Compound & Case & Method & Remark & Result \\
\hline
a-Si:H with C_H = 10 at.% (simulation cell: H$_{12}$Si$_{108}$) & reaction Si-H + NH3 → Si-NH2 + H2 of one molecule with one Si-H bond, at a 1.5 Å bond chosen as representative, where the Si under attack has one H neighbor at 1.50 Å and three Si at 2.30, 2.32 and 2.32 Å, and the leaving H is bound to 1 Si & transition-state theory on r2SCAN+rVV10 & not checked against measurements; a learned potential made the glass; other bonds change too; some cells of the glass have a lower form; may be several orders of magnitude too high; the highest of 2 saddles; no tunnelling or back reaction & log10 of the rate per bond in s⁻¹ (in equilibrium with the gas at 1 bar, 25 °C) -12.6 \\
amorphous phase of GeS$_{2}$ & reaction Ge-S + NH3 → Ge-NH2 + H-S of one molecule with one Ge-S bond, attack at the Ge of one GeS4 unit, 2.22 Å bond taken as typical, leaving S shared by 2 Ge with a bridging angle of 100° & transition-state theory on r2SCAN+rVV10 & not checked against measurements; a learned potential made the glass; other bonds change too; the highest of 2 saddles; no tunnelling or back reaction & log10 of the rate per bond in s⁻¹ (in equilibrium with the gas at 1 bar, 400 °C) -4.4; log10 of the rate per bond in s⁻¹ (in equilibrium with the gas at 1 bar, 900 °C) -0.6 \\